First-principles data

[SOGGA] Ba₃Ge₂Zn₄(010) surface in C2/m, No. 12, 8.8 Å film: D(E) averaged from about 0.2 eV below to about 0.2 eV above EF = 0.675 states/eV per atom